Simulation summary

| crystal | theory | electronic DOS in a window of about ±0.4 eV centered on the Fermi energy [states/eV per atom] |
|---|---|---|
| C11b Cr<sub>2</sub>Al | MS0 | 0.629 |